Q: What does r2SCAN+rVV10 give for Hg3ZrSe2Cl6 (P21/c)?
A: The shear modulus G is 10.2 GPa, the Young's modulus E is 26.9 GPa, the Poisson coefficient is 0.32, the mass per unit volume is 5.47 g/cc, the bulk modulus B is 23.7 GPa and the elastic anisotropy index Aᵁ is 1.9.
Experiment gives Hg3ZrSe2Cl6 (phase not stated) a density of 5.42 g/cm³ (calculated from lattice parameters, X-ray density).

Task: estimate the r2SCAN result for Cu₅Au₆Ga (P2/m).
Answer: shear modulus G 25.9 GPa, Young's modulus E 73.5 GPa, Poisson coefficient 0.42, mass per unit volume 14.7 g/cc, bulk modulus B 152 GPa and elastic anisotropy index Aᵁ 5.3

Task: estimate the r2SCAN result for Zr₂TiPd₄As₄ (Pm).
Answer: shear modulus G 56.6 GPa, Young's modulus E 149 GPa, Poisson coefficient 0.32, mass per unit volume 8.18 g/cc, bulk modulus B 135 GPa and elastic anisotropy index Aᵁ 0.23

Task: estimate the r2SCAN result for Ca₃Al₂Si₄ (C2/m).
Answer: shear modulus G 40.6 GPa, Young's modulus E 99.3 GPa, Poisson coefficient 0.22, mass per unit volume 2.48 g/cc, bulk modulus B 57.3 GPa and elastic anisotropy index Aᵁ 0.94

Q: What does r2SCAN give for W₂OsB₂ (Pnnm)?
A: The shear modulus G is 170 GPa, the Young's modulus E is 442 GPa, the Poisson coefficient is 0.30, the mass per unit volume is 17.2 g/cc, the bulk modulus B is 365 GPa and the elastic anisotropy index Aᵁ is 0.67.

Q: What does r2SCAN give for CaAuSn (Imm2)?
A: The shear modulus G is 33.8 GPa, the Young's modulus E is 86.0 GPa, the Poisson coefficient is 0.27, the mass per unit volume is 8.20 g/cc, the bulk modulus B is 58.4 GPa and the elastic anisotropy index Aᵁ is 0.44.

Task: estimate the r2SCAN result for BaCaCu2Ga2 (P-3m1).
Answer: shear modulus G 12.1 GPa, Young's modulus E 33.6 GPa, Poisson coefficient 0.39, mass per unit volume 5.30 g/cc, bulk modulus B 46.5 GPa and elastic anisotropy index Aᵁ 0.88

Q: What does r2SCAN+U give for SrCrF₄ (I4/mcm)?
A: The shear modulus G is 29.8 GPa, the Young's modulus E is 78.5 GPa, the Poisson coefficient is 0.32, the mass per unit volume is 4.07 g/cc, the bulk modulus B is 71.2 GPa and the elastic anisotropy index Aᵁ is 0.15.
Experiment gives SrCrF4 (I-4c2) a density of 4.07 g/cm³ (X-ray density, X-ray diffraction).

Q: What does r2SCAN give for TaMn (Pm-3m)?
A: The shear modulus G is 129 GPa, the Young's modulus E is 332 GPa, the Poisson coefficient is 0.28, the mass per unit volume is 13.9 g/cc, the bulk modulus B is 254 GPa and the elastic anisotropy index Aᵁ is 0.49.

Task: estimate the r2SCAN result for Sc5IrCu4 (P4/mmm).
Answer: shear modulus G 48.8 GPa, Young's modulus E 127 GPa, Poisson coefficient 0.30, mass per unit volume 6.61 g/cc, bulk modulus B 108 GPa and elastic anisotropy index Aᵁ 0.14

Task: estimate the r2SCAN+rVV10 result for tungsten sulfoselenide (P-3m1).
Answer: shear modulus G 40.9 GPa, Young's modulus E 98.8 GPa, Poisson coefficient 0.21, mass per unit volume 8.44 g/cc, bulk modulus B 40.5 GPa and elastic anisotropy index Aᵁ 5.3

Task: estimate the r2SCAN+rVV10 result for Cs₄P₂Se₉ (C2/c).
Answer: shear modulus G 6.8 GPa, Young's modulus E 17.7 GPa, Poisson coefficient 0.30, mass per unit volume 4.17 g/cc, bulk modulus B 14.5 GPa and elastic anisotropy index Aᵁ 1.1

Task: estimate the r2SCAN result for double perovskite Sr₂InTaO₆.
Answer: shear modulus G 80.1 GPa, Young's modulus E 206 GPa, Poisson coefficient 0.29, mass per unit volume 7.01 g/cc, bulk modulus B 161 GPa and elastic anisotropy index Aᵁ 0.03

Task: estimate the r2SCAN result for In7IrVO8 (F-43m).
Answer: shear modulus G 49.1 GPa, Young's modulus E 131 GPa, Poisson coefficient 0.33, mass per unit volume 7.38 g/cc, bulk modulus B 131 GPa and elastic anisotropy index Aᵁ 0.71

Task: estimate the r2SCAN result for YScMn₂Si₂C (Cm).
Answer: shear modulus G 69.6 GPa, Young's modulus E 171 GPa, Poisson coefficient 0.23, mass per unit volume 4.78 g/cc, bulk modulus B 105 GPa and elastic anisotropy index Aᵁ 0.60

Task: estimate the r2SCAN+U result for AgFeP₂O₇ (P2₁/c).
Answer: shear modulus G 43.2 GPa, Young's modulus E 112 GPa, Poisson coefficient 0.30, mass per unit volume 4.26 g/cc, bulk modulus B 89.2 GPa and elastic anisotropy index Aᵁ 0.69

Task: estimate the r2SCAN result for Sc5Zr4N10 (C2/m).
Answer: shear modulus G 151 GPa, Young's modulus E 367 GPa, Poisson coefficient 0.22, mass per unit volume 5.25 g/cc, bulk modulus B 215 GPa and elastic anisotropy index Aᵁ 0.02

Q: What does r2SCAN give for ScRhAu2 (P4/mmm)?
A: The shear modulus G is 62.3 GPa, the Young's modulus E is 166 GPa, the Poisson coefficient is 0.33, the mass per unit volume is 13.6 g/cc, the bulk modulus B is 166 GPa and the elastic anisotropy index Aᵁ is 0.73.

Q: What does r2SCAN give for Ba2Mg2CuP3 (P63/mmc)?
A: The shear modulus G is 40.0 GPa, the Young's modulus E is 97.4 GPa, the Poisson coefficient is 0.22, the mass per unit volume is 4.08 g/cc, the bulk modulus B is 57.6 GPa and the elastic anisotropy index Aᵁ is 0.02.

Q: What does r2SCAN give for BaZn2Al3 (P6/mmm)?
A: The shear modulus G is 39.6 GPa, the Young's modulus E is 97.4 GPa, the Poisson coefficient is 0.23, the mass per unit volume is 4.65 g/cc, the bulk modulus B is 59.6 GPa and the elastic anisotropy index Aᵁ is 0.06.

Q: What does r2SCAN give for Ti₂Cu₂Ga (P4/mbm)?
A: The shear modulus G is 56.7 GPa, the Young's modulus E is 150 GPa, the Poisson coefficient is 0.32, the mass per unit volume is 6.72 g/cc, the bulk modulus B is 137 GPa and the elastic anisotropy index Aᵁ is 3.4.

Task: estimate the r2SCAN result for Sr3Ga3Ge2 (Cmcm).
Answer: shear modulus G 32.0 GPa, Young's modulus E 77.5 GPa, Poisson coefficient 0.21, mass per unit volume 4.87 g/cc, bulk modulus B 44.4 GPa and elastic anisotropy index Aᵁ 0.17

Q: What does r2SCAN+rVV10 give for CsKNaBi (P-3m1)?
A: The shear modulus G is 8.5 GPa, the Young's modulus E is 21.0 GPa, the Poisson coefficient is 0.23, the mass per unit volume is 3.94 g/cc, the bulk modulus B is 12.9 GPa and the elastic anisotropy index Aᵁ is 0.10.

Q: What does r2SCAN give for KNaLiPS4 (I-4)?
A: The shear modulus G is 14.7 GPa, the Young's modulus E is 37.7 GPa, the Poisson coefficient is 0.28, the mass per unit volume is 2.07 g/cc, the bulk modulus B is 27.5 GPa and the elastic anisotropy index Aᵁ is 0.35.

Q: What does r2SCAN give for Ca₆Ag₅Sn (Immm)?
A: The shear modulus G is 20.3 GPa, the Young's modulus E is 52.2 GPa, the Poisson coefficient is 0.29, the mass per unit volume is 4.86 g/cc, the bulk modulus B is 41.1 GPa and the elastic anisotropy index Aᵁ is 0.32.

Q: What does r2SCAN give for Cr2FeC (Pnma)?
A: The shear modulus G is 106 GPa, the Young's modulus E is 257 GPa, the Poisson coefficient is 0.22, the mass per unit volume is 7.07 g/cc, the bulk modulus B is 151 GPa and the elastic anisotropy index Aᵁ is 0.70.

Q: What does r2SCAN give for TiNb₃Al₄ (Pmn2₁)?
A: The shear modulus G is 77.4 GPa, the Young's modulus E is 197 GPa, the Poisson coefficient is 0.27, the mass per unit volume is 5.44 g/cc, the bulk modulus B is 144 GPa and the elastic anisotropy index Aᵁ is 0.09.

Task: estimate the r2SCAN result for Zr6MnAg (I4/mmm).
Answer: shear modulus G 35.4 GPa, Young's modulus E 94.3 GPa, Poisson coefficient 0.33, mass per unit volume 6.94 g/cc, bulk modulus B 93.4 GPa and elastic anisotropy index Aᵁ 1.3

Q: What does r2SCAN give for V6Rh5Pt (Immm)?
A: The shear modulus G is 110 GPa, the Young's modulus E is 282 GPa, the Poisson coefficient is 0.28, the mass per unit volume is 10.3 g/cc, the bulk modulus B is 216 GPa and the elastic anisotropy index Aᵁ is 1.0.

Q: What does r2SCAN give for Y₃ZrN₄ (Cmmm)?
A: The shear modulus G is 144 GPa, the Young's modulus E is 345 GPa, the Poisson coefficient is 0.20, the mass per unit volume is 6.21 g/cc, the bulk modulus B is 193 GPa and the elastic anisotropy index Aᵁ is 0.01.

Q: What does r2SCAN+rVV10 give for CsTmZnTe₃ (Cmcm)?
A: The shear modulus G is 15.7 GPa, the Young's modulus E is 38.6 GPa, the Poisson coefficient is 0.23, the mass per unit volume is 5.95 g/cc, the bulk modulus B is 22.4 GPa and the elastic anisotropy index Aᵁ is 1.0.
As measured, it has a density of 5.955 g/cm³ (orthorhombic, 153 K, calculated from X-ray cell).

Task: estimate the r2SCAN+rVV10 result for tin tetrachloride (P2₁/c).
Answer: shear modulus G 5.5 GPa, Young's modulus E 13.5 GPa, Poisson coefficient 0.23, mass per unit volume 2.90 g/cc, bulk modulus B 8.4 GPa and elastic anisotropy index Aᵁ 0.11